rev-vdW-DF2 run on CCH2CHC adsorbed on Ru(0001) precovered with 2.0 CN per nm², 1.02 nm² cell (remark: this method missed its lab check on clean surfaces) finished: formation energy relative to CH4(g) and H2(g) = 3.22 eV, ΔΔE_ads vs. clean surface (positive = weaker binding) = 0.05 eV
HSE06 on r2SCAN geometries run on amorphous InGaZnO4 of low density (5.24 g/cm³), In atom (bonded to 4 O; to 5 O without the defect; 3.78 Å from the defect) at an O vacancy (charge 0; the missing O was bonded to 1 In, 1 Ga and 1 Zn; nearest metals Ga at 1.4 Å, Zn at 1.8 Å, In at 2.2 Å, Zn at 3.0 Å and In at 3.5 Å) (remark: such values missed their lab check, which had only other elements; a learned potential made the glass) finished: ¹¹⁵In NQCC (C_Q) = 209 MHz
HSE06 run on beta-trisilicon tetranitride, P at the Si position, charge -2, spin 1/2, about C1 symmetry, nucleus: N with 2 Si at 1.73 Å and 1 P at 1.76 Å, 1.76 Å from the atom with the most spin (remark: this charge is never the stable one) finished: integrated p spin density inside the atomic PAW sphere = 0.025 electrons
PBEsol on HSE06 geometries run on diamond cubic Si (Fd-3m), interstitial Ca, charge +1, spin 1/2, about C3v symmetry, nucleus: Ca with 10 Si at 2.55 to 2.83 Å, part of the defect and with the most spin (remark: probably depends on the cell's size) finished: quadrupole coupling constant e²qQ/h of ⁴³Ca = 0.30 MHz, net unpaired spin inside the atomic Voronoi polyhedron = 0.057 electrons
PBEsol run on hydroxylated (101) face of α-cristobalite SiO2 with 4.9 OH nm⁻² present as single silanols, band of the skeletal bend at CH bonded to two C and Hf (mixed with the bend of CH bonded to two C and Hf; skeletal bend at HfH bonded to five C, N and O; the higher in wavenumber of 2 such; 2 modes per cell) at the reacting site after the step O-Hf(C5H5)(NMe2)2* → O-HfH(C5H5)(NMe2)* + MeN=CH2 (earlier: HfCp(NMe2)3 binds at O-H and loses NMe2 as HNMe2), supercell cross-section 1.6 nm² (remark: not checked against measurements; the product may have lower forms; rough, from few k-points) finished: in-plane IR intensity per cell (x + y) = 2.5 km/mol
PW6B95-D3(BJ)//ωB97X-D3(BJ) run on the gas-phase abstraction Ir(EtCp)(cod) + CH3 → Ir(cyclo[CH2CH2CHCHCH2CHCHCH])(EtCp) + CH4, cod: 1,5-cyclooctadiene (remark: the same calculation in ωB97M-V missed its lab check on activation energies) finished: ΔH‡(298 K) relative to separated reactants on the doublet surface = 23.2 kJ mol⁻¹
PBE0-D3(BJ)//ωB97X-D3(BJ) run on gaseous IrMe(CO)3, name: tricarbonyl(methyl)iridium (remark: not checked against measurements) finished: VIE = 8.55 eV, IE_ad = 8.47 eV, vertical electron affinity EA_v = 1.16 eV, adiabatic electron affinity (AEA) = 1.37 eV, vertical electron detachment energy of the anion = 1.45 eV
rev-vdW-DF2 run on reaction of adsorbed Rh(CH2CHCH2) with adsorbed O to give adsorbed Rh and adsorbed CH2CH(CH2)O on the (211) surface of rhodium finished: r(Rh···C) of the scissile bond in the transition structure = 3.59 Å, length of the forming C-O bond in the transition state = 1.83 Å, imaginary frequency of the transition state (magnitude, rigid slab) = 446 cm⁻¹, q_Bader(ads) at the TS = -0.70 e, ZPE correction to the forward barrier = 0.00 eV
a collision-limit estimate on CCSD(T)//PBE0-D3(BJ) run on gas-phase reaction Mo(CO)5(PMe3) → Mo(CO)5 + PMe3 (remark: not checked against measurements) finished: log10 k∞ (s⁻¹), upper bound, 200 °C = -3.9, log10 k∞ (s⁻¹), upper bound, 300 °C = -0.1, log10 k∞ (s⁻¹), upper bound, 400 °C = 2.6
ωB97M-V//ωB97X-D3(BJ) run on gas-phase dissociation nacnac⁺ (rearranged) → CH3NC(CH3)CHC(CH3)N + CH3⁺, parent molecule: the neutral radical of the N,N'-dimethyl-2,4-pentanediiminato ligand (remark: not checked against measurements) finished: dissociation energy at 0 K = 8.37 eV
r2SCAN on r2SCAN+rVV10 geometries run on gaseous germanium tetrabromide (GeBr4), Ge atom (bonded to 4 Br), isolated, in vacuum finished: Ge Bader charge (ground state) = 1.50 e, Bader charge of Ge with the core hole (hole charge included) = 1.32 e
PBEsol on r2SCAN+rVV10 geometries run on substrate-free ZrO2 film with a thickness of 5 cation layers, cut parallel to the (111) plane of the polar Pca21 crystal, polar axis [001], 4 added O (peroxo) per side per 46 Å² cell (remark: not checked against measurements; includes the effect of the field from its faces' net charge) finished: surface excess energy per unit area relative to the parent crystal and gaseous O2 at 0 K, averaged over both sides = 1.766 J/m^2, relative energy ΔE taking the bulk m-phase (P21/c) and isolated O2 at 0 K as zero = 556.6 meV per cation, ΔE_rxn for bare film + O2 → surface peroxide, per O added (negative if exothermic) = 0.339 eV
DD-PBE0 run on single N-for-O substitution in an amorphous oxide with cation composition In:Ga:Zn = 3:1:2, at an O site with original In–O bond lengths of 2.08, 2.09 and 2.12 Å, EF at the CBM, referenced to ½N2 and ½O2 (remark: a learned potential made the glass; not checked against measurements, and a related check on crystals missed; a single hole may be bound too weakly; one site in one model) finished: energy of formation for charge state 0 = 4.51 eV
r2SCAN-D4//ωB97X-D3(BJ) run on gas-phase dissociative electron attachment e⁻ + Si(vinyl)Cl2 → SiCl2⁻ + C2H3 (remark: not checked against measurements) finished: 0 K thermochemical threshold energy = 1.13 eV
r2SCAN-D4//PBE0-D3(BJ) run on gas-phase reaction PbH2 → PbH + H (remark: spin-orbit coupling is treated only roughly) finished: DH_298 (bond dissociation enthalpy) = 205.2 kJ mol⁻¹
ωB97M-V//r2SCAN+rVV10 run on OH-terminated amorphous Al2O3 (7.2 OH nm⁻²), Mo(CO)6 adsorbed on a full inhibitor layer of 2,2,6,6-tetramethyl-3,5-heptanedione (enol) (bound by Hthd + OH* → C11H19O2* + H2O; 1.8 per nm²), simulation cell cross-section 1.11 nm² (remark: not checked against measurements; one patch of a glass that a learned potential made; the slab has a lower form) finished: energy change on adsorption of the intact molecule (negative if bound) = -0.47 eV